Calculated properties

PBE0-D3(BJ)//ωB97X-D3(BJ) gives gas-phase dissociative ionisation to a cation made up of loosely bound fragments (GeH2(OH) + e⁻ → GeH2⁺ + OH + 2e⁻) (remark: not checked against measurements) a thermochemical threshold at 0 K of 11.96 eV. ωB97M-V//ωB97X-D3(BJ) predicts that the gas-phase ion-pair formation e⁻ + HfCpH2 → HfH2⁺ + Cp⁻ + e⁻ (remark: not checked against measurements) has a thermochemical threshold at 0 K of 10.04 eV. ωB97M-V//ωB97X-D3(BJ) predicts that the gas-phase dissociative ionization e⁻ + CuCp(CNMe) → Cu(CNMe) + Cp⁺ + 2 e⁻ (CNMe: methyl isocyanide) (remark: not checked against measurements) has a thermochemical threshold at 0 K of 12.05 eV. B2GP-PLYP-D3(BJ)//ωB97X-D3(BJ) predicts that the gas-phase dissociative ionization e⁻ + CuF(dmap) → Cu(dmap)⁺ + F + 2 e⁻ (dmap: 1-dimethylamino-2-propoxo) (remark: not checked against measurements) has a thermochemical threshold at 0 K of 11.55 eV. r²SCAN-D4//ωB97X-D3(BJ) predicts that dissociative ionization of gaseous AlH2(PH3) by electron impact to give AlH2 + PH3⁺ + 2 e⁻ (remark: not checked against measurements) has a thermochemical threshold at 0 K of 10.37 eV. B2GP-PLYP-D3(BJ)//ωB97X-D3(BJ) predicts that the gas-phase dissociative electron attachment e⁻ + BH2(OEt) → BH(OEt) + H⁻ (remark: not checked against measurements) has a thermochemical threshold at 0 K of 3.85 eV. ωB97M-V//ωB97X-D3(BJ) predicts that the gas-phase ion-pair formation e⁻ + BH2(SMe) → BH2⁺ + SMe⁻ + e⁻ (remark: not checked against measurements) has a thermochemical threshold at 0 K of 11.17 eV. B2GP-PLYP-D3(BJ)//ωB97X-D3(BJ) predicts that the gas-phase dissociative ionization e⁻ + W(iPr)F5 → WF5⁺ + iPr + 2 e⁻ (remark: not checked against measurements) has a thermochemical threshold at 0 K of 10.94 eV. CCSD(T)//ωB97X-D3(BJ) gives the gas-phase ion-pair formation e⁻ + GaH(NMe3) → Ga(NMe3)⁺ + H⁻ + e⁻ (remark: not checked against measurements) a thermochemical threshold at 0 K of 6.89 eV. ωB97M-V//ωB97X-D3(BJ) predicts that the gas-phase ion-pair formation e⁻ + SiMe2(iBu) → SiMe(iBu)⁺ + CH3⁻ + e⁻ (remark: not checked against measurements) has a thermochemical threshold at 0 K of 9.93 eV. B2GP-PLYP-D3(BJ)//ωB97X-D3(BJ) gives the formation of the SF4⁺/O⁻ ion pair in electron collisions with free SOF4 molecules (remark: not checked against measurements) a thermochemical threshold at 0 K of 13.91 eV. B2GP-PLYP-D3(BJ)//ωB97X-D3(BJ) predicts that the gas-phase dissociative electron attachment e⁻ + RuO2I → RuO2⁻ + I (remark: not checked against measurements) has a thermochemical threshold at 0 K of 0.40 eV.